Simulation summary

With HSE06 on r2SCAN geometries, we obtain for a Zn atom (bonded to 4 O; to 5 O without the defect; 2.51 Å from the defect) at an O vacancy holding one H (charge +1; as H on metal; the missing O was bonded to 1 In, 2 Ga and 1 Zn; nearest metals Ga at 1.9 Å, Ga at 2.2 Å, In at 2.3 Å, Zn at 2.5 Å and Ga at 3.0 Å) in amorphous InGaZnO4 of low density (4.75 g/cm³) (remark: such values missed their lab check; a learned potential made the glass) a ⁶⁷Zn NQCC (C_Q) of -23.1 MHz.
With ωB97M-V//ωB97X-D3(BJ), we obtain for the dissociation of gaseous POCl2⁺ into PCl2 and O⁺ (remark: not checked against measurements) a dissociation energy D_0 of 9.74 eV.
With RPBE//r2SCAN+rVV10, we obtain for Si0.5Ge0.5(100)-(2×1), one H on each dimer atom, with 1.6 H nm⁻² subsequently substituted by F (1.23 nm² cell) (remark: one random arrangement of the alloy; r2SCAN+rVV10 missed its lab check on level shifts) a vacuum level shift relative to the unmodified surface, referenced to the electrostatic potential deep in the slab of 0.32 eV.
Calculations on vacancy-compensated Pb-doped Pca2₁ ZrO2, Pb on 3.12% of cation sites and vacancies on 1.56% of O sites (stress-free, one quasi-random Zr31PbO63 cell, uniform polarization reversal through the tetragonal structure) with LDA (remark: the same calculation in r2SCAN+rVV10 missed its lab check; real films switch at far lower fields) yield an intrinsic switching field from the maximum slope of the energy path, forward of 9.1 MV/cm and an ideal coercive field from the steepest point of the switching energy profile, backward of 5.8 MV/cm.
With r²SCAN, we obtain for substitutional F on the O site in amorphous In-Zn-O (In:Zn = 1:3) (at an O site originally bonded to Zn at 1.92 Å, Zn at 1.96 Å, Zn at 1.99 Å, Zn at 2.02 Å) (remark: a learned potential made the glass; not checked against measurements; one site in one model; includes a lasting rearrangement of the glass) an energy of the oxygen vacancy filling reaction with half a molecule of F2 (defect charge 0 unfilled and +1 filled, Fermi level at the conduction band minimum, negative if favoured) of -4.95 eV and an energy of the oxygen vacancy filling reaction with half a molecule of F2 (defect charge +2 unfilled and +1 filled, Fermi level at the conduction band minimum, negative if favoured) of -3.85 eV.
With r2SCAN+rVV10, we obtain for SiPh(OMe)3 adsorbed on Si(100)-(2×1), with one OH and one H on each dimer, and every OH on the same side of the row (coverage 0.42 per nm², intact) a shortest donor-H-to-acceptor distance in O-H···O hydrogen bonds from the surface of 1.73 Å, a largest change in d(C–O) from the free to the adsorbed molecule of 0.019 Å and a largest change in d(Si–O) from the free to the adsorbed molecule of 0.013 Å.
Calculations on interstitial H in amorphous Ga-Zn oxide (Ga:Zn = 1:5) (mean over sites) with HSE06 (remark: a learned potential made the glass; not checked against measurements; the RPA puts such levels lower in energy; some of its traps are shallow in r2SCAN, and may ionise in a larger cell) yield a charge-state transition level (+1/−1) under the CBM of -0.45 eV and an E_C − ε(+1/-1) after any downhill hop in each charge state of -0.45 eV.
With B2GP-PLYP-D3(BJ)//ωB97X-D3(BJ), we obtain for the gas-phase ion-pair dissociation e⁻ + CH3Br → CH3⁺ + Br⁻ + e⁻ (remark: not checked against measurements) a thermochemical threshold at 0 K of 9.39 eV.